{"formula": "AgO3SVZn", "sg": "P1", "xc": "BLYP", "remark": "doubtful: it includes the strain energy of another functional's geometry", "energy of mixing ΔE_mix (reference states: AgZnVO4 and AgZnVS4, both in space group I-4) [meV/atom]": -16.61}